{"compound": "pair of neutral Ne and Tc atoms in vacuum", "system": "most stable electronic state found, E = 0 for the dissociated atoms", "method": "scalar-relativistic ωB97M-V", "remark": "not checked against measurements", "interatomic potential at 1.1 Å [eV]": 45.48, "interatomic potential at 1.2 Å [eV]": 30.14, "interatomic potential at 1.3 Å [eV]": 19.60, "interatomic potential at 1.4 Å [eV]": 12.85, "interatomic potential at 1.5 Å [eV]": 8.576, "interatomic potential at 1.6 Å [eV]": 5.861}
{"compound": "indium(III) phosphide", "system": "O replacing P (O_P), charge 0, spin 1/2, about Td symmetry, nucleus: In with 4 P at 2.56 to 2.58 Å, 6.38 Å from the atom with the most spin, mean of 12 alike", "method": "HSE06", "remark": "the isotropic part lacks core polarization", "¹¹⁵In hyperfine A-tensor eigenvalue with the smallest absolute value [MHz]": 77.9, "A(¹¹⁵In) principal value (second largest in magnitude) [MHz]": 78.7, "largest-magnitude principal component of the indium-115 hyperfine interaction [MHz]": 87.1}
{"compound": "freestanding Hf0.5Zr0.5O2 membrane with (110) faces and 8 cation layers, derived from the monoclinic P21/c polymorph", "system": "alternating Hf/Zr atomic layers, clean surfaces", "method": "r2SCAN on r2SCAN+rVV10 geometries", "remark": "not checked against measurements", "surface energy per unit area (mean of both faces) [J/m2]": 1.58, "relative energy ΔE referenced to monoclinic P21/c bulk [meV per cation]": 469.9, "parent bulk phase energy with the monoclinic (P21/c) bulk set to zero [meV per cation]": 0.3, "magnitude of the vacuum-level step across the film [eV]": 0.05}
{"compound": "4H-carborundum", "system": "C-N pair (C_i–N_i), 4H polytype, charge +1, Cs symmetry, local vibrational mode: the 3rd highest of 5", "method": "r²SCAN", "fractional contribution to the mode kinetic energy from one C neighbor 1.34 Å from the defect's C": 0.60, "fraction of the mode's kinetic energy localized on the defect's N atom": 0.24, "fraction of the mode's kinetic energy localized on the defect's C atom": 0.07, "fractional contribution to the mode kinetic energy from one C neighbor 1.42 Å from the defect's C": 0.04, "fraction of the mode's kinetic energy on a nearby Si atom": 0.03, "vibration angle of the defect's N atom with respect to the c-axis [degrees]": 77}
{"compound": "gaseous MoO(NH2)⁻", "system": "triplet, anion of: amidooxomolybdenum", "method": "ωB97X-D3(BJ)", "zero-point energy [eV]": 0.709, "lowest vibrational frequency in the harmonic approximation [1/cm]": 166, "max. harmonic vib. freq. [1/cm]": 3672}
{"compound": "gas-phase EI fragmentation MoHF2 + e⁻ → [MoF2]⁺ + H + 2e⁻", "method": "CCSD(T)//ωB97X-D3(BJ)", "remark": "not checked against measurements", "thermochemical onset at 0 K [eV]": 11.52}
{"compound": "amorphous InGaZnO4 (cooled at 270 K/ps)", "system": "In atom (bonded to 6 O; 3.04 Å from the defect) at interstitial H (charge -1; as H on metal; nearest metals Ga at 1.6 Å, Zn at 3.0 Å, In at 3.0 Å, Zn at 3.1 Å and Ga at 3.2 Å)", "method": "r²SCAN", "remark": "not checked against measurements; a learned potential made the glass; usually not the lowest form at this charge; includes a lasting rearrangement of the glass; without the cell's charged background, about 0.2 eV higher per unit of positive charge; with the core hole its sign may differ", "In 1s XPS binding energy shift (initial-state approximation) referenced to the mean of all In sites in the defect-free film [eV]": 0.19, "initial-state In 1s core-level shift (CLS) from the same atom's binding energy in the pristine structure [eV]": 0.10}
{"compound": "interstitial B at the coincidence interface of Si-terminated CoSi2(111) with Ti(0001)", "system": "one solute atom per 0.86 nm², matched at 7:12 surface cells, rotated by 10.9°, Ti strained by -2.2% and -2.2%", "method": "r²SCAN", "remark": "this method missed its lab check; an idealized interface, with no sites tried inside the Ti; the partner has distorted; the fracture surfaces are metastable; the host has moments that may be an artifact; the interface was relaxed in a higher electronic state; the conductor would break within itself first", "solute-induced change in the work of separation per solute atom in the Rice-Wang model, solute on the Ti side after fracture (negative = embrittling) [eV]": -0.06, "work of separation with solute minus that without, per area (solute on the Ti side of the fracture) [J/m2]": -0.01}